Simulation summary

Calculations on cubic WMo2Cr (F-43m, No. 216) with r²SCAN yield a unscreened plasma energy of free electrons of 5.53 eV, a lowest plasmon of 11.09 eV, a sunlight absorbed by an opaque piece of 35 %, a daylight through a 10 nm film of 13 % and a mean interband ε2 from 800 to 2500 nm of 56.
Calculations on La2Rh4Sn3Ge (P-4m2) with r²SCAN yield a unscreened plasma energy of free electrons of 3.81 eV, a least unscreened plasma energy over polarisations of 2.32 eV, a lowest plasmon of 12.61 eV, a plasmonic quality −ε1/ε2 at 633 nm of 0.00, a sunlight absorbed by an opaque piece of 43 % and a daylight through a 10 nm film of 32 %.
With r²SCAN, we obtain for tetragonal Sr2Mg4Zn3Al (P-4m2, No. 115) a unscreened plasma energy of free electrons of 5.51 eV, a least unscreened plasma energy over polarisations of 4.55 eV, a lowest plasmon of 10.75 eV, a plasmonic quality −ε1/ε2 at 633 nm of 1.2, a sunlight absorbed by an opaque piece of 26 % and a daylight through a 10 nm film of 40 %.
Calculations on monoclinic BaCa2Ag2 (P2_1/m, No. 11) with r²SCAN yield a unscreened plasma energy of free electrons of 2.85 eV, a least unscreened plasma energy over polarisations of 2.25 eV, a lowest plasmon of 4.73 eV, a width of clear window above plasmon of 0.00 eV, a plasmonic quality −ε1/ε2 at 633 nm of 1.0 and a sunlight absorbed by an opaque piece of 37 %.
Calculations on YV6Sn4Ge2 (P6/mmm) with r²SCAN yield a unscreened plasma energy of free electrons of 2.34 eV, a lowest plasmon of 17.08 eV, a sunlight absorbed by an opaque piece of 49 %, a daylight through a 10 nm film of 22 % and a mean interband ε2 from 800 to 2500 nm of 28.
Calculations on hexagonal Y3Mg3PdPtCu (P-6, No. 174) with r²SCAN yield a unscreened plasma energy of free electrons of 3.61 eV, a least unscreened plasma energy over polarisations of 2.83 eV, a lowest plasmon of 11.89 eV, a plasmonic quality −ε1/ε2 at 633 nm of 0.53, a sunlight absorbed by an opaque piece of 35 % and a daylight through a 10 nm film of 30 %.
With r²SCAN, we obtain for LaMgAu4Al2 (R-3m) a unscreened plasma energy of free electrons of 5.50 eV, a least unscreened plasma energy over polarisations of 4.12 eV, a lowest plasmon of 12.55 eV, a plasmonic quality −ε1/ε2 at 633 nm of 0.65, a sunlight absorbed by an opaque piece of 30 % and a daylight through a 10 nm film of 28 %.
Calculations on monoclinic La2IrPd (P2_1/m, No. 11) with r²SCAN yield a unscreened plasma energy of free electrons of 4.22 eV, a least unscreened plasma energy over polarisations of 3.79 eV, a lowest plasmon of 10.91 eV, a sunlight absorbed by an opaque piece of 46 %, a daylight through a 10 nm film of 20 % and a width of hyperbolic range of 0.00 eV.
Calculations on Pt5Cu6Zn (Immm) with r²SCAN yield a unscreened plasma energy of free electrons of 5.24 eV, a least unscreened plasma energy over polarisations of 4.69 eV, a plasmonic quality −ε1/ε2 at 633 nm of 0.34, a sunlight absorbed by an opaque piece of 33 %, a daylight through a 10 nm film of 21 % and a width of hyperbolic range of 0.00 eV.
Calculations on rhombohedral Sc4Rh2CuZn (R-3m, No. 166) with r²SCAN yield a unscreened plasma energy of free electrons of 5.26 eV, a least unscreened plasma energy over polarisations of 5.11 eV, a lowest plasmon of 13.33 eV, a plasmonic quality −ε1/ε2 at 633 nm of 0.12, a sunlight absorbed by an opaque piece of 41 % and a daylight through a 10 nm film of 47 %.
With r²SCAN, we obtain for Ca2NiRh3Sn4 (P-4m2) a unscreened plasma energy of free electrons of 4.07 eV, a least unscreened plasma energy over polarisations of 2.95 eV, a lowest plasmon of 12.30 eV, a plasmonic quality −ε1/ε2 at 633 nm of 0.59, a sunlight absorbed by an opaque piece of 35 % and a daylight through a 10 nm film of 39 %.
Calculations on orthorhombic Ti3Ru (Immm, No. 71) with r²SCAN yield a unscreened plasma energy of free electrons of 4.08 eV, a least unscreened plasma energy over polarisations of 3.61 eV, a lowest plasmon of 9.79 eV, a sunlight absorbed by an opaque piece of 42 %, a daylight through a 10 nm film of 17 % and a width of hyperbolic range of 0.00 eV.
With r²SCAN, we obtain for Ta6Ga5 (P63/mmc) a unscreened plasma energy of free electrons of 2.86 eV, a least unscreened plasma energy over polarisations of 2.67 eV, a lowest plasmon of 19.47 eV, a sunlight absorbed by an opaque piece of 46 %, a daylight through a 10 nm film of 22 % and a width of hyperbolic range of 0.00 eV.
With r²SCAN, we obtain for tetragonal SrRuPdSn2 (P4/nmm, No. 129) a unscreened plasma energy of free electrons of 4.12 eV, a least unscreened plasma energy over polarisations of 2.87 eV, a lowest plasmon of 12.10 eV, a plasmonic quality −ε1/ε2 at 633 nm of 0.42, a sunlight absorbed by an opaque piece of 41 % and a daylight through a 10 nm film of 36 %.
Calculations on trigonal BiNiTe (P3m1, No. 156) with r2SCAN+rVV10 yield a unscreened plasma energy of free electrons of 5.41 eV, a least unscreened plasma energy over polarisations of 4.05 eV, a lowest plasmon of 17.08 eV, a plasmonic quality −ε1/ε2 at 633 nm of 0.04, a sunlight absorbed by an opaque piece of 38 % and a daylight through a 10 nm film of 18 %.
With r²SCAN, we obtain for orthorhombic WRhIr2 (Amm2, No. 38) a unscreened plasma energy of free electrons of 4.47 eV, a least unscreened plasma energy over polarisations of 4.23 eV, a sunlight absorbed by an opaque piece of 39 %, a daylight through a 10 nm film of 10 %, a width of hyperbolic range of 0.00 eV and a mean interband ε2 from 800 to 2500 nm of 39.